First-principles data

When Mn5B3 in I4/mcm, tetragonal is calculated with DFT-r2SCAN, the shear modulus is 168 GPa and the Young's modulus is 389 GPa. When BeMn2As2 in P42/nmc, tetragonal is calculated with DFT-r2SCAN, the shear modulus is 43 GPa and the Young's modulus is 105 GPa. When TcWLi2O6 in R3, rhombohedral is calculated with r²SCAN+U, the shear modulus is 103 GPa and the Young's modulus is 253 GPa. We ran DFT-r2SCAN on Li3Be2(PO4)F4 in R3 and found that its shear modulus is 34 GPa and its Young's modulus is 88 GPa. We ran DFT-r2SCAN on CaBiPO4Cl2 in P-1, triclinic and found that its shear modulus is 15 GPa and its Young's modulus is 37 GPa. When KBa2SrCrTiRu2O12 in R3m is calculated with DFT-r2SCAN, the shear modulus is 56 GPa and the Young's modulus is 148 GPa. When Bi2MnHf6 in P-62m, hexagonal is calculated with DFT-r2SCAN, the shear modulus is 56 GPa and the Young's modulus is 143 GPa. We ran DFT-r2SCAN on Be3CrN4 in Pmn21 and found that its shear modulus is 128 GPa and its Young's modulus is 317 GPa. We ran DFT-r2SCAN on CrV7Si3BO16 in R3m and found that its shear modulus is 111 GPa and its Young's modulus is 285 GPa. We ran DFT-r2SCAN on Y9Sb7O24 in Cmm2, orthorhombic and found that its shear modulus is 48 GPa and its Young's modulus is 123 GPa. When Nb2ZrN2 in P63/mmc, hexagonal is calculated with DFT-PBEsol, the shear modulus is 115.4 GPa and the Young's modulus is 302 GPa. We ran DFT-r2SCAN on SnCoO3 in R3c, rhombohedral and found that its shear modulus is 81 GPa and its Young's modulus is 212 GPa.